Simulation summary

HSE run on O_i defect in amorphous Ga-Zn oxide, cation ratio Ga:Zn = 1:5 (remark: a learned potential made the glass; not checked against measurements, and a related check on crystals missed) finished: standard deviation over sites of the transition level (0/-2) = 0.11 eV, standard deviation over sites of the transition level above valence band (0/-2) = 0.12 eV
HSE06 + Boltzmann transport with a constant relaxation time run on Cu3P (P-3m1), r2SCAN structure (remark: the same calculation in r2SCAN missed its lab check on Hall coefficients for a constant mean free path; the lattice has imaginary phonons at 295 K in one or more functionals; a component's sign depends on the scattering that is assumed) finished: ordinary weak-field Hall coefficient at 295 K (negative if electron-like) (field along a) = -1.30 ×10⁻¹⁰ m³/C, ordinary weak-field Hall coefficient at 295 K (negative if electron-like) (field along c) = 1.33 ×10⁻¹⁰ m³/C, ordinary weak-field Hall coefficient at 295 K (negative if electron-like) (averaged over directions) = -0.425 ×10⁻¹⁰ m³/C
PBEsol ΔSCF on r2SCAN+rVV10 geometries run on α-cristobalite SiO2(101) with 4.9 single silanols per nm², C atom (in C7H10HfN; bonded to H, 2 C and Hf; one of 5 alike) of the adsorbed product of the step O-Hf(C5H5)(NMe2)2* → O-Hf(C5H5)(NMeCH2)* + HNMe2 (earlier: HfCp(NMe2)3 binds at O-H and loses NMe2 as HNMe2), coverage 0.61 per nm² (remark: not checked against measurements; the product may have lower forms) finished: core-level C 1s binding-energy shift (relative to C bonded to H, 2 C and Hf in gaseous HfCp(NMe2)3) = -0.04 eV
r2SCAN+rVV10 run on wurtzite AlN with Ca on 8.33% of the cation sites and Si on 8.33% of the cation sites, (0001) film at +2% biaxial strain, one quasi-random Al40Ca4Si4N48 cell finished: effective coordination number of Al = 3.9, mean bond length of Al = 1.909 Å, effective coordination number of Ca = 4.0, mean bond length of Ca = 2.243 Å, effective coordination number of Si = 3.9, mean bond length of Si = 1.798 Å
r2SCAN-D4//ωB97X-D3(BJ) run on Ru(PF3)3(g) dissociating to Ru(PF3)2(g) and PF3(g) (remark: not checked against measurements; a ground state's spin is unsure) finished: bond dissociation energy at 0 K = 1.81 eV
scalar-relativistic r2SCAN run on an isolated pair of neutral Li and Na atoms, lowest electronic state found, positive if the Na end is positive finished: dipole moment (0.25 Å apart) = -0.68 D, dipole moment (0.3 Å apart) = -0.74 D, dipole moment (0.35 Å apart) = -0.66 D, dipole moment (0.4 Å apart) = -0.39 D, dipole moment (0.45 Å apart) = -1.84 D, dipole moment (0.5 Å apart) = -0.59 D
harmonic transition-state theory on rev-vdW-DF2 run on reaction I2* → 2 I* on Al-terminated θ-CuAl2(001) (remark: this method missed its lab check on barriers; the path may rise further; only an estimate, as no saddle converged; a reactant or product has no intact minimum) finished: log10 of the backward rate constant in s⁻¹ (300 °C, per site at unit coverages) = -3.4
ωB97M-V//ωB97X-D3(BJ) run on gas-phase dissociative ionization e⁻ + RuCp(allyl)(CO) → RuCp(CO)⁺ + allyl + 2 e⁻ (remark: not checked against measurements) finished: thermochemical threshold energy at 0 K = 9.96 eV
PBEsol + Boltzmann transport with a constant mean free path run on Ti3Ni4 (R-3, rhombohedral), r2SCAN-relaxed structure (remark: the same calculation in r2SCAN missed its lab check) finished: ordinary weak-field Hall coefficient at 295 K (negative if electron-like) (field along a) = 2.90 ×10⁻¹⁰ m³/C, ordinary weak-field Hall coefficient at 295 K (negative if electron-like) (field along c) = 2.48 ×10⁻¹⁰ m³/C, ordinary weak-field Hall coefficient at 295 K (negative if electron-like) (averaged over directions) = 2.76 ×10⁻¹⁰ m³/C
r2SCAN on r2SCAN+rVV10 geometries run on phosphosilicate glass (PSG) with P:Si = 1:8 (Si32P4O74 model), one He atom, guest in the most stable position of one cell, its centre 3.04 Å from the nearest atom of the empty glass, nearest guest–host pair He–O at 3.05 Å (remark: not checked against measurements; the glass is a bond-switching model) finished: solution energy (from the free gas, negative if bound) = 0.00 eV
HSE06 on r2SCAN+rVV10 geometries run on (010) 180° domain wall in orthorhombic Pca21 Hf0.5Zr0.5O2, with the tetragonal pattern kept and the polar layers shifted by half a cell, cations ordered in planes that alternate along c, at -2% biaxial strain across the polar axis (remark: not checked against measurements) finished: wall energy = 337.8 mJ/m², barrier for the whole wall to move one step (with oxygen staying in its cation tetrahedron) = 74.9 mJ/m²
transition-state theory on HSE06-D3(BJ)//r2SCAN+rVV10 run on Ge(100)(2×1)-Cl, one Cl atop each dimer atom, etch step (*Ge)GeCl3 + *Ge-Cl → *Ge-*Ge + GeCl4(g), where the two that stay were already bonded before the step (GeCl4 leaving, with a neighbour's Cl; once the site has reacted with 2 Cl2), 1.28 nm² supercell (remark: r2SCAN+rVV10 missed its lab check on barriers; includes the strain of a crowded layer) finished: log10 of the rate constant of crossing the barrier in s⁻¹ (25 °C) = 4.8, log10 of the rate constant of crossing the barrier in s⁻¹ (250 °C) = 8.6, log10 of the rate constant of crossing the barrier in s⁻¹ (600 °C) = 10.7
LDA run on polar orthorhombic (Pca21) HfO2 with In on 6.25% of the cation sites and compensating vacancies on 1.56% of the O sites, stress-free, one quasi-random Hf30In2O63 cell, uniform polarization reversal with oxygen crossing the cation planes, through Pbcm (remark: not checked against measurements) finished: switching barrier = 178.5 meV per formula unit, energy of the reversed state relative to the start, with the dopants left in place = 12.5 meV per formula unit, spontaneous polarization (half the charge switched along c) = 67.8 μC/cm²
LDA run on wurtzite AlN with La on 8.33% of the cation sites, with the dopants filling adjacent basal planes in turn, stress-free, Al44La4N48 cell finished: static permittivity perpendicular to c (at fixed strain) = 10.12, static permittivity along c (at fixed strain) = 11.49
r²SCAN run on O-site Cl dopant in amorphous InGaZnO (In/Ga/Zn = 2/1/1), O site originally coordinated by two Ga (1.83, 1.84 Å) and one Zn (2.03 Å), Fermi level at the CBM, referenced to ½Cl2 and ½O2 (remark: a learned potential made the glass; not checked against measurements; one site in one model) finished: formation energy (charge +1) = 1.86 eV, formation energy (charge -1) = 3.78 eV
r2SCAN+rVV10 run on monolayer In2Se3 with the α-In2Se3-type structure, at -2% biaxial strain, uniform polarization reversal at fixed lattice, starting with the fourfold metal below and sixfold above, s is the path length over all atoms (remark: not checked against measurements) finished: height of the middle anion above the metals' mean at s = 0.4 Å = 0.38 Å, height of the middle anion above the metals' mean at s = 0.76 Å = 0.35 Å, height of the middle anion above the metals' mean at s = 1.15 Å = 0.29 Å, height of the middle anion above the metals' mean at s = 1.59 Å = 0.20 Å, height of the middle anion above the metals' mean at s = 1.98 Å = 0.11 Å, height of the middle anion above the metals' mean at s = 2.5 Å = 0.00 Å
scalar-relativistic LDA run on pair of neutral V atoms in vacuum, state: lowest found, energy reference: free atoms (remark: not checked against measurements) finished: interaction energy (1.1 Å apart) = 23.79 eV, interaction energy (1.2 Å apart) = 10.21 eV, interaction energy (1.3 Å apart) = 2.369 eV, interaction energy (1.4 Å apart) = -1.920 eV, interaction energy (1.5 Å apart) = -4.060 eV, interaction energy (1.6 Å apart) = -4.758 eV
r2SCAN-D4//PBE0-D3(BJ) run on gas-phase reaction Ge(OMe)4 → Ge(OMe)3 + OMe (remark: not checked against measurements) finished: bond dissociation enthalpy at 298 K = 341.7 kJ/mol
ωB97M-V//ωB97X-D3(BJ) run on gas-phase dissociation ZrCpMe⁻ → ZrCp⁻ + CH3 (remark: not checked against measurements; a ground state's spin is unsure; spin-contaminated) finished: dissociation energy at 0 K = 2.85 eV
r²SCAN run on substitutional N at the O site in low-density amorphous InGaZnO4 (ρ = 4.75 g/cm³), charge -1, as a nitride ion, with N bonded to Ga at 1.82 Å, In at 2.05 Å, In at 2.11 Å (remark: a learned potential made the glass) finished: highest harmonic wavenumber of the defect's atoms, with the host held = 792 cm-1, Bader charge of that N = -1.53 e
PBEsol on r2SCAN+rVV10 geometries run on vacuum-separated HfO2 (111) slab containing 5 cation layers and constructed from the monoclinic structure (space group P21/c), 1 H2O adsorbed on each surface per 49 Å² cell (remark: not checked against measurements; sensitive to the arrangement of H) finished: magnitude of the difference between its faces' vacuum levels = 0.00 eV
RPBE//rev-vdW-DF2 run on Ir(MeCp)(cod) adsorbed on Ir(211) precovered with 7.7 O per nm², 1.82 nm² cell, cod: 1,5-cyclooctadiene (remark: the same calculation in rev-vdW-DF2 missed its lab check on clean surfaces; an adsorbed state may be short-lived; it binds differently on the clean surface) finished: change in adsorption energy from the clean surface (positive if weaker) = 0.71 eV
optB88-vdW//rev-vdW-DF2 run on reaction Co(cyclo[C(CHCH3)CHCHCHCH])(EtCp)* → Co(EtCp)* + cyclo[C(CHCH3)CHCHCHCH]* on Si-terminated CoSi2(111) (remark: the same calculation in rev-vdW-DF2 missed its lab check; the saddle is mainly another motion than the bond's breaking) finished: activation barrier from the adsorbed reactant = 1.81 eV
RPBE on r2SCAN geometries run on NbC (Fm-3m, cubic), vacancy-assisted Co migration, C-site substitutional–vacancy pair, vacancy also on the C site (remark: the same calculation in r2SCAN missed its lab check; the ideal crystal is unstable in this method) finished: activation energy of diffusion at a fixed vacancy concentration = 2.13 eV